Simulation summary

tungsten tetraboride (space group #194), gap: HSE06, wavelength: 193, period: 100, width: 30, height: 250 by r2SCAN, with independent particles -> real part of the film's complex refractive index at 193 nm 2.72, thin-film extinction coefficient (k) at λ = 193 nm 1.70